Calculated properties

Compound, Symmetry, Theory, Formation energy [eV per atom]
Sr₂Pt₃Al₉, No. 63, r2SCAN, -0.81
Ti₁₂CuGa₃, No. 123, r2SCAN, -0.25
PbGdCuSe3, Cmcm, r²SCAN+rVV10, -1.17
CsCd₁₃, No. 226, r2SCAN, -0.09
Nd3Si2O8Cl, C2/c, r2SCAN, -3.45
TlNdP₄O₁₂, No. 14, r2SCAN, -2.53
SrLaNiTaO₆, No. 216, r²SCAN+U, -3.06
LiNiAsO4, Imma, r²SCAN+U, -1.70